Computed values

According to DFT-HSE06, boron trifluoride (#19) has a calculated smallest direct band-gap energy E_g,dir of 11.00 eV.
At the PBE+U level, SrCaFe₂O₅ (#5) shows a calculated smallest direct band-gap energy E_g,dir of 1.76 eV.
At the DFT-PBE level, YCl3 (C2/m) shows a calculated smallest direct band-gap energy E_g,dir of 5.07 eV.
At the r2SCAN+rVV10 level, TlAg₂AsSe₄ (#121) shows a calculated smallest direct band-gap energy E_g,dir of 0.67 eV.